At the PET-OMAD-S (machine-learned potential) level, CaIrGaMg in R3m shows a bulk modulus of 46 GPa.
According to PBEsol, Mg6La4CuAg in Fmm2 has a bulk modulus of 40 GPa.
According to HISS, Re3Ga in Fm-3m has a bulk modulus of 351 GPa.
At the PBEsol level, MgAg6Al in P-6m2 shows a bulk modulus of 108 GPa.
According to r2SCAN, HfSn2GeO8 in C2/m has a bulk modulus of 221 GPa.
At the PBEsol level, TaAlRu3 in Cmcm shows a bulk modulus of 263 GPa.
At the MACE-MPA-0 (machine-learned potential) level, KSr2SbO in P4/mmm shows a bulk modulus of 44 GPa.
At the PET-OMat-S (machine-learned potential) level, LaPd5Al2 in I4/mmm shows a bulk modulus of 117 GPa.
At the PBEsol level, Fr2Na3Br4Cl in C2/m shows a bulk modulus of 17 GPa.
According to SG4, Pd2P in Fm-3m has a bulk modulus of 186 GPa.
At the rigid-ion Morse (force field) level, Sc2ZnSiO6 in R3 shows a bulk modulus of 162 GPa.
According to PBEsol, Zr6Ga2FeN3 in C2/m has a bulk modulus of 150 GPa.